Crystal  Method  Remark  Result  experimental value
6H SiC(0001)B covered by WS2(0001)  r2SCAN+rVV10 with HSE06 band edges  -  VBM of WS2 relative to SiC 0.230 eV; CBM of WS2 relative to SiC -1.18 eV  -
InAs(111)A covered by rhombohedral MoS2(0001)  r2SCAN+rVV10 with HSE06 band edges  -  VBM of MoS2 relative to InAs -0.842 eV; CBM of MoS2 relative to InAs 0.278 eV  -
Pnma PrScO3(100) on I-42d CuGaSe2(110)  r2SCAN+rVV10 with HSE06 band edges  4f levels left out  VBM of PrScO3 relative to CuGaSe2 -2.74 eV; CBM of PrScO3 relative to CuGaSe2 1.96 eV  -
F-43m BN(100) on Fm-3m BaO(100)  r2SCAN+rVV10 with HSE06 band edges  -  VBM of BN relative to BaO 1.09 eV; CBM of BN relative to BaO 3.66 eV  -
Fddd SrN6(001) on Fd-3m Si(110)  r2SCAN+rVV10 with HSE06 band edges  -  VBM of SrN6 relative to Si -2.32 eV; CBM of SrN6 relative to Si 1.48 eV  -
tetragonal ZrO2(100) covered by ZnO(11-20), lattice match 2  r2SCAN+rVV10 with HSE06 band edges  -  VBM of ZnO relative to ZrO2 1.05 eV; CBM of ZnO relative to ZrO2 -2.12 eV  -
WSe2(0001) covered by Rb2O(111)  r2SCAN+rVV10 with HSE06 band edges  -  VBM of Rb2O relative to WSe2 0.359 eV; CBM of Rb2O relative to WSe2 1.69 eV  -
BaSnO3(100) covered by KErTe2(10-14)  r2SCAN+rVV10 with HSE06 band edges  4f levels left out  VBM of KErTe2 relative to BaSnO3 3.38 eV; CBM of KErTe2 relative to BaSnO3 2.44 eV  -
GaF3(01-12) covered by Ge2ON2(010)  r2SCAN+rVV10 with HSE06 band edges  -  VBM of Ge2ON2 relative to GaF3 3.28 eV; CBM of Ge2ON2 relative to GaF3 -0.0210 eV  -
InP(111)B covered by Pr2O2Se(0001)  r2SCAN+rVV10 with HSE06 band edges  4f levels left out  VBM of Pr2O2Se relative to InP 0.0691 eV; CBM of Pr2O2Se relative to InP 1.69 eV  -
LiC(101) covered by AlAs(110)  r2SCAN+rVV10 with HSE06 band edges  -  VBM of AlAs relative to LiC 2.02 eV; CBM of AlAs relative to LiC -0.641 eV  -
NaF(100) covered by PbTe(100), lattice match 2  r2SCAN+rVV10 with HSE06 band edges  -  VBM of PbTe relative to NaF 4.23 eV; CBM of PbTe relative to NaF -4.23 eV  -
MgO(100) covered by rhombohedral CuAlO2(01-12)  r2SCAN+rVV10 with HSE06 band edges  -  VBM of CuAlO2 relative to MgO 2.24 eV; CBM of CuAlO2 relative to MgO -0.960 eV  -
GaP(110) covered by Si(110)  r2SCAN+rVV10 with HSE06 band edges  -  VBM of Si relative to GaP 0.352 eV; CBM of Si relative to GaP -0.744 eV  the interface of GaP with Si: conduction band offset = 0.1 eV (in size, film, (111) face, MBE-grown Si/GaP(111) heterojunction, C-V profiling); the interface of Si with GaP: valence band offset = 0.8 eV (Si's edge is the higher, photoemission)
AlGaN2(100) [wurtzite (11-20)] covered by NaNO3(10-11)  r2SCAN+rVV10 with HSE06 band edges  -  VBM of NaNO3 relative to AlGaN2 -1.63 eV; CBM of NaNO3 relative to AlGaN2 -0.886 eV  -
Ca2ZnN2(001) covered by WO3(001)  r2SCAN+rVV10 with HSE06 band edges  -  VBM of WO3 relative to Ca2ZnN2 -2.11 eV; CBM of WO3 relative to Ca2ZnN2 -2.04 eV  -
Cu2CdSnTe4(101) covered by TlSbTe2(0001)  r2SCAN+rVV10 with HSE06 band edges  -  VBM of TlSbTe2 relative to Cu2CdSnTe4 0.371 eV; CBM of TlSbTe2 relative to Cu2CdSnTe4 -0.0301 eV  -
Si(100) covered by Li3TaO4(001)  r2SCAN+rVV10 with HSE06 band edges  -  VBM of Li3TaO4 relative to Si -4.42 eV; CBM of Li3TaO4 relative to Si 0.618 eV  -
Fm-3m YN(100) on I-42d AgInS2(110)  r2SCAN+rVV10 with HSE06 band edges  -  VBM of YN relative to AgInS2 0.320 eV; CBM of YN relative to AgInS2 -0.0684 eV  -
P42/mnm SnO2(100) on Fm-3m PbS(100)  r2SCAN+rVV10 with HSE06 band edges  -  VBM of SnO2 relative to PbS -3.85 eV; CBM of SnO2 relative to PbS -1.44 eV  -
F-43m SiGe(110) on Ibam SiS2(010)  r2SCAN+rVV10 with HSE06 band edges  -  VBM of SiGe relative to SiS2 2.31 eV; CBM of SiGe relative to SiS2 -0.560 eV  -
I4/mmm Tb2O2Te(101) on P-421m BaSe3(100)  r2SCAN+rVV10 with HSE06 band edges  4f levels left out  VBM of Tb2O2Te relative to BaSe3 1.47 eV; CBM of Tb2O2Te relative to BaSe3 1.38 eV  -
Fm-3m SrS(100) on Pnma SrCaSi(100)  r2SCAN+rVV10 with HSE06 band edges  -  VBM of SrS relative to SrCaSi -2.80 eV; CBM of SrS relative to SrCaSi -0.224 eV  -
Pmc21 ScAlN2(100) [wurtzite (11-20)] on P63/mmc K3As(0001)  r2SCAN+rVV10 with HSE06 band edges  -  VBM of ScAlN2 relative to K3As -0.358 eV; CBM of ScAlN2 relative to K3As 3.12 eV  -